DFT results

Ca$_2$Ir$_2$Ge$_2$C (space group C2/m) / r2SCAN / absolute value of eQV_zz/h at the germanium nucleus 47.1 MHz / highest pure quadrupole resonance frequency of germanium 7.85 MHz / V$_{zz}$ at the C nucleus -4.20 ×10²¹ V/m² / quadrupole asymmetry parameter for carbon 0.32
Ca$_2$MgRh$_2$ (space group P4/mbm) / r2SCAN / absolute value of eQV_zz/h at the magnesium nucleus 14.4 MHz / highest pure quadrupole resonance frequency of magnesium 4.31 MHz / V$_{zz}$ at the Rh nucleus -5.53 ×10²¹ V/m² / quadrupole asymmetry parameter for rhodium 0.83
LaGd$_2$Mg$_3$Ir$_3$ (space group Amm2) / r2SCAN / absolute value of eQV_zz/h at the gadolinium nucleus 156 MHz / highest pure quadrupole resonance frequency of gadolinium 87.0 MHz
Mg$_3$Pd$_2$AgIn$_3$ (space group P$\bar{6}$2m) / r2SCAN / absolute value of eQV_zz/h at the indium nucleus 196 MHz / highest pure quadrupole resonance frequency of indium 32.6 MHz
Ca2PdPt3 (space group R-3m) / r2SCAN / absolute value of eQV_zz/h at the palladium nucleus 183 MHz / highest pure quadrupole resonance frequency of palladium 55.0 MHz
LaScAl$_4$ (space group R$\bar{3}$m) / r2SCAN / absolute value of eQV_zz/h at the scandium nucleus 3.26 MHz / highest pure quadrupole resonance frequency of scandium 0.698 MHz
KInI$_2$ (space group P4/mmm) / r²SCAN+rVV10 / absolute value of eQV_zz/h at the indium nucleus 2.66 MHz / highest pure quadrupole resonance frequency of indium 0.444 MHz
ScTa$_2$B$_6$ (space group P6/mmm) / r2SCAN / absolute value of eQV_zz/h at the tantalum nucleus 926 MHz / highest pure quadrupole resonance frequency of tantalum 198 MHz / V$_{zz}$ at the B nucleus -0.17 ×10²¹ V/m² / quadrupole asymmetry parameter for boron 0.45 / absolute value of eQV_zz/h at the boron nucleus 0.164 MHz / highest pure quadrupole resonance frequency of boron 0.085 MHz
Cs$_2$CdPH (space group P2$_1$/m) / r²SCAN+rVV10 / absolute value of eQV_zz/h at the hydrogen nucleus 0.030 MHz / highest pure quadrupole resonance frequency of hydrogen 0.023 MHz
Cs$_2$U$_2$TiS$_6$ (space group C2/m) / r²SCAN+rVV10 / absolute value of eQV_zz/h at the titanium nucleus 19.5 MHz / highest pure quadrupole resonance frequency of titanium 4.12 MHz
Sc$_2$Mg$_3$Cu$_2$ (space group Cmmm) / r2SCAN / absolute value of eQV_zz/h at the copper nucleus 28.2 MHz / highest pure quadrupole resonance frequency of copper 15.5 MHz
Ca$_2$Sc$_2$Sb$_2$P (space group I4/mmm) / r²SCAN+rVV10 / absolute value of eQV_zz/h at the scandium nucleus 49.5 MHz / highest pure quadrupole resonance frequency of scandium 10.5 MHz / V$_{zz}$ at the Sb nucleus -6.37 ×10²¹ V/m² / quadrupole asymmetry parameter for antimony 0.00 / absolute value of eQV_zz/h at the antimony nucleus 83.6 MHz / highest pure quadrupole resonance frequency of antimony 25.1 MHz
Ga2TiO5 (space group Cmcm) / r2SCAN / absolute value of eQV_zz/h at the titanium nucleus 2.33 MHz / highest pure quadrupole resonance frequency of titanium 0.475 MHz
Hf$_2$MoRu$_5$B$_2$ (space group P4/mbm) / r2SCAN / absolute value of eQV_zz/h at the molybdenum nucleus 0.429 MHz / highest pure quadrupole resonance frequency of molybdenum 0.129 MHz / V$_{zz}$ at the B nucleus -0.07 ×10²¹ V/m² / quadrupole asymmetry parameter for boron 0.45 / absolute value of eQV_zz/h at the boron nucleus 0.070 MHz / highest pure quadrupole resonance frequency of boron 0.036 MHz
Ba2Zn4InAl3 (space group P-4m2) / r2SCAN / absolute value of eQV_zz/h at the indium nucleus 138 MHz / highest pure quadrupole resonance frequency of indium 23.0 MHz
ussingite (Na$_2$AlSi$_3$O$_8$(OH)) / r2SCAN / absolute value of eQV_zz/h at the hydrogen nucleus 0.115 MHz / highest pure quadrupole resonance frequency of hydrogen 0.089 MHz
2H-tantalum disulphide (space group P6$_3$/mmc) / r²SCAN+rVV10 / absolute value of eQV_zz/h at the sulfur nucleus 6.02 MHz / highest pure quadrupole resonance frequency of sulfur 3.01 MHz
ZrNbNiP (space group P2$_1$/m) / r2SCAN / absolute value of eQV_zz/h at the niobium nucleus 25.9 MHz / highest pure quadrupole resonance frequency of niobium 4.31 MHz / V$_{zz}$ at the Ni nucleus 0.79 ×10²¹ V/m² / quadrupole asymmetry parameter for nickel 0.86 / absolute value of eQV_zz/h at the nickel nucleus 3.10 MHz / highest pure quadrupole resonance frequency of nickel 1.73 MHz
ScHf$_2$Al$_9$ (space group P4/mmm) / r2SCAN / absolute value of eQV_zz/h at the hafnium nucleus 156 MHz / highest pure quadrupole resonance frequency of hafnium 33.4 MHz
MgPd$_2$Ga$_2$ (space group C2/c) / r2SCAN / absolute value of eQV_zz/h at the palladium nucleus 113 MHz / highest pure quadrupole resonance frequency of palladium 30.3 MHz / V$_{zz}$ at the Ga nucleus -4.80 ×10²¹ V/m² / quadrupole asymmetry parameter for gallium 0.95 / absolute value of eQV_zz/h at the gallium nucleus 19.8 MHz / highest pure quadrupole resonance frequency of gallium 11.3 MHz
SrZn2InGe (space group I4mm) / r2SCAN / absolute value of eQV_zz/h at the zinc nucleus 9.56 MHz / highest pure quadrupole resonance frequency of zinc 2.82 MHz / V$_{zz}$ at the In nucleus -0.33 ×10²¹ V/m² / quadrupole asymmetry parameter for indium 0.00 / absolute value of eQV_zz/h at the indium nucleus 6.18 MHz / highest pure quadrupole resonance frequency of indium 1.03 MHz
Eu$_2$Pt$_4$AlSi$_3$ (space group P$\bar{4}$m2) / r2SCAN / absolute value of eQV_zz/h at the aluminum nucleus 4.05 MHz / highest pure quadrupole resonance frequency of aluminum 1.22 MHz
Ba$_2$ZnBi$_2$ (space group Ibam) / r²SCAN+rVV10 / absolute value of eQV_zz/h at the zinc nucleus 1.93 MHz / highest pure quadrupole resonance frequency of zinc 0.572 MHz / V$_{zz}$ at the Bi nucleus -35.7 ×10²¹ V/m² / quadrupole asymmetry parameter for bismuth 0.19 / absolute value of eQV_zz/h at the bismuth nucleus 364 MHz / highest pure quadrupole resonance frequency of bismuth 60.5 MHz
SrZrPt2Zn2 (space group P-3m1) / r2SCAN / absolute value of eQV_zz/h at the zirconium nucleus 2.62 MHz / highest pure quadrupole resonance frequency of zirconium 0.785 MHz / V$_{zz}$ at the Zn nucleus 8.23 ×10²¹ V/m² / quadrupole asymmetry parameter for zinc 0.00 / absolute value of eQV_zz/h at the zinc nucleus 24.3 MHz / highest pure quadrupole resonance frequency of zinc 7.28 MHz
copper diarsenate (Cu$_2$As$_2$O$_7$) (space group C2/c) / r2SCAN / absolute value of eQV_zz/h at the arsenic nucleus 89.6 MHz / highest pure quadrupole resonance frequency of arsenic 45.8 MHz
CsSbCl$_4$ (space group C2/m) / r²SCAN+rVV10 / absolute value of eQV_zz/h at the antimony nucleus 185 MHz / highest pure quadrupole resonance frequency of antimony 55.5 MHz
IGZO (ZnInGaO$_4$) (space group Cmcm) / r2SCAN / absolute value of eQV_zz/h at the indium nucleus 133 MHz / highest pure quadrupole resonance frequency of indium 22.2 MHz / V$_{zz}$ at the Ga nucleus 5.69 ×10²¹ V/m² / quadrupole asymmetry parameter for gallium 0.68 / absolute value of eQV_zz/h at the gallium nucleus 23.5 MHz / highest pure quadrupole resonance frequency of gallium 12.6 MHz
CaNi4In6 (space group I-42m) / r2SCAN / absolute value of eQV_zz/h at the nickel nucleus 8.24 MHz / highest pure quadrupole resonance frequency of nickel 4.67 MHz
LaPtGa$_2$Ge (space group I4mm) / r2SCAN / absolute value of eQV_zz/h at the gallium nucleus 46.3 MHz / highest pure quadrupole resonance frequency of gallium 23.6 MHz / V$_{zz}$ at the Ge nucleus -4.35 ×10²¹ V/m² / quadrupole asymmetry parameter for germanium 0.00 / absolute value of eQV_zz/h at the germanium nucleus 20.6 MHz / highest pure quadrupole resonance frequency of germanium 3.43 MHz
VNiRuPt (space group Pmmm) / r2SCAN / absolute value of eQV_zz/h at the nickel nucleus 7.49 MHz / highest pure quadrupole resonance frequency of nickel 4.00 MHz / V$_{zz}$ at the Ru nucleus -5.86 ×10²¹ V/m² / quadrupole asymmetry parameter for ruthenium 0.80 / absolute value of eQV_zz/h at the ruthenium nucleus 65.2 MHz / highest pure quadrupole resonance frequency of ruthenium 17.8 MHz
V$_8$AlGe$_2$ (space group C2/m) / r2SCAN / absolute value of eQV_zz/h at the germanium nucleus 17.7 MHz / highest pure quadrupole resonance frequency of germanium 2.78 MHz
TaPd$_2$Au$_2$ (space group C2/m) / r2SCAN / absolute value of eQV_zz/h at the palladium nucleus 68.5 MHz / highest pure quadrupole resonance frequency of palladium 20.2 MHz